DFT results

crystal  space group  method  average net Bader charge per C atom [e]  average net Bader charge per H atom [e]  average net Bader charge per O atom [e]  average net Bader charge per S atom [e]  average net Bader charge per Br atom [e]
monoclinic C12H8Br2O2S  C2/c  r2SCAN+rVV10  -0.04  0.10  -1.38  2.66  -0.08